Computed values

Compound, Space group, System, Theory, Remark, Result, measured
HfNb2CN2, I4mm, -, GGA-PBE, -, crystallographic density Dx 9.870 g cm⁻³; average nearest-neighbor distance 2.201 angstrom; length of lattice vector a 3.158 angstrom; c-axis lattice parameter 13.64 angstrom; ⟨d⟩ from the Nb site to its 6 NNs 2.257 angstrom, -
TaAl3, Pm-3m, -, SevenNet-0 (machine-learned potential), without LO-TO splitting, highest phonon wavenumber at q = 0 (without LO–TO splitting) 268 cm⁻¹, -
Co2MoVAs4, P-6m2, -, PET-OMat-S (machine-learned potential), -, lowest zone-center optical phonon frequency (negative if imaginary) 92.22 cm⁻¹, -
manganese germanium nitride (MnGeN2), P3m1, -, GGA-PBE, not the ground state, length of lattice vector a 3.043 angstrom; c-axis lattice parameter 5.635 angstrom; crystallographic density Dx 5.718 g cm⁻³; average nearest-neighbor distance 1.919 angstrom; min. N–1NN distance 1.907 angstrom; longest N–X distance (X = first-shell neighbor) 2.120 angstrom, "MnGeN2 (MgGeN2 type, orthorhombic, Pna21): density = 5.15 g/cm³ (hydrostatic displacement in CCl4)"
MoSSe, -, "ultrathin sheet, +3.6% uniaxial strain along a shortest lattice vector", PBE+rVV10L, -, lowest zone-center optical phonon frequency (negative if imaginary) 196.9 cm⁻¹, -
WMoO6, -, "ultrathin sheet, +1% biaxial strain in its plane", GLLB-SC, -, electron effective mass m* 0.68 m_0, -
TiGeO4, F-43m, at 3 GPa, r²SCAN, -, length of lattice vector a 8.090 angstrom; crystallographic density Dx 2.314 g cm⁻³; min. Ti–1NN distance 1.783 angstrom; longest Ti–X distance (X = first-shell neighbor) 1.783 angstrom; volume change -2.628 %, -
Ti4CN3, Pm-3m, -0.5% uniaxial strain along [110], GGA-PBEsol, -, density of states within about 0.2 eV of the Fermi energy 0.360 states/eV per atom; elastic strain energy 0.372 meV atom⁻¹; uniaxial normal stress (compression negative) -2.433 GPa, -